Q: What does DFT (r2SCAN) give for an ordered alloy with C on 1 of 8 N sites in TiN in Fm-3m (neutral Ti8N7C cell of symmetry Fm-3m) (remark: good to about 1 Å³)?
A: The volume change per C atom relative to the pure host is 1.3 Å3.